First-principles data

SevenNet-l3i5 (machine-learned potential) run on Ge2ZrSnO6 (space group P4/mmm, tetragonal) finished: formation energy per atom = -1.5 eV/atom
PET-OMat-S (machine-learned potential) run on Ru2Cl3Br3 (space group Pm, monoclinic) (remark: doubtful: it includes the strain energy of another functional's geometry) finished: formation energy per atom = -0.6 eV/atom
PBE run on TaNbSi2 (space group R-3m) finished: formation energy per atom = -0.1 eV/atom
rev-vdW-DF2 run on AlBAs2 (space group C2/m, monoclinic) finished: formation energy per atom = 0.1 eV/atom
PBE run on TaNb2SbO10 (space group P4mm) (remark: doubtful: it includes the strain energy of another functional's geometry) finished: formation energy per atom = -2.2 eV/atom
PBEsol run on lithium sodium arsenide (Li2NaAs) (space group Fm-3m, cubic) finished: formation energy per atom = -0.6 eV/atom
PBE+D3(BJ) run on Re2SSe3 (space group P3m1, trigonal) finished: formation energy per atom = -0.2 eV/atom
r2SCAN run on zirconium oxide (ZrO2) (space group I4/m, tetragonal) (remark: doubtful: it includes the strain energy of another functional's geometry) finished: formation energy per atom = -3.6 eV/atom [observed: ZrO2 (phase not stated): formation enthalpy = -1100.8 kJ/mol (298 K)]
LDA run on Zn5S2SeTe2 (space group I-4m2, tetragonal) finished: formation energy per atom = -0.6 eV/atom
MS2 run on CSi3O8 (space group C2, monoclinic) (remark: doubtful: it includes the strain energy of another functional's geometry) finished: formation energy per atom = -2.4 eV/atom
PBEsol run on barium zirconium titanium oxide (Ba3ZrTi2O9) (space group P4/mmm, tetragonal) finished: formation energy per atom = -3.3 eV/atom
PBE run on lanthanum arsenide (LaAs) (space group F-43m, cubic) finished: formation energy per atom = -1.1 eV/atom [observed: LaAs (NaCl structure, Fm-3m): formation enthalpy = -73 kcal/mol, or -1.58 eV/atom]
LDA run on scandium gallium aluminum oxide (ScGa2AlO6) (space group R3, rhombohedral) (remark: doubtful: it includes the strain energy of another functional's geometry) finished: formation energy per atom = -2.9 eV/atom
PET-OMat-S (machine-learned potential) run on Sn2GePb7 (space group Imm2) finished: formation energy per atom = 0.2 eV/atom
PBE run on Ba2NbZrO6 (space group P4/mmm) (remark: doubtful: it includes the strain energy of another functional's geometry) finished: formation energy per atom = -3.0 eV/atom
PBEsol run on vanadium chromium carbide (VCr3C4) (space group Pmmm, orthorhombic) (remark: doubtful: it includes the strain energy of another functional's geometry) finished: formation energy per atom = 0.0 eV/atom
r2SCAN run on GdB3C3 (space group R3m) finished: formation energy per atom = -0.2 eV/atom
PBEsol run on CdSiCTe (space group P3m1) finished: formation energy per atom = 0.7 eV/atom
r2SCAN run on Ge3SSe2 (space group Immm, orthorhombic) finished: formation energy per atom = -0.1 eV/atom
PET-MAD-S 1.6 (machine-learned potential) run on vanadium tungsten molybdenum silicide (VW2MoSi8) (space group P2/m, monoclinic) finished: formation energy per atom = -0.4 eV/atom
LDA run on MgCd2ZnS4 (space group P3m1) (remark: doubtful: it includes the strain energy of another functional's geometry) finished: formation energy per atom = -0.9 eV/atom
r2SCAN+D3(BJ) run on gallium indium antimonide (Ga3InSb4) (space group Cm, monoclinic) (remark: doubtful: it includes the strain energy of another functional's geometry) finished: formation energy per atom = -0.2 eV/atom
SevenNet-l3i5 (machine-learned potential) run on manganese iridium cobalt nitride (Mn6IrCoN2) (space group Fm-3m, cubic) finished: formation energy per atom = -0.1 eV/atom
PBEsol run on C7Si (space group P3m1) finished: formation energy per atom = 0.3 eV/atom